Cd3F2Cl4 (I4/mmm)
functional: PBEsol+D3(BJ)
electron band mass: 0.31 mₑ

Ta2YLaO8 (C2)
functional: DFT (LDA)
lattice constant a: 6.997 Å
b lattice parameter: 10.99 Å
c-axis length: 5.041 Å
theoretical density: 8.005 g/cm^3
mean nearest-neighbour (NN) spacing: 1.957 Å
lattice parameter β (conventional cell): 129.8 deg

Ga2In3P3As2 (Imm2), (100) face, film 8.3 angstroms in thickness
functional: RPBE
electron affinity χ: 3.6 eV

Re2MoO9 (P-3m1)
functional: DFT-PBEsol
electronic density of states near the Fermi level (within about 0.4 eV): 0.183 states/eV per atom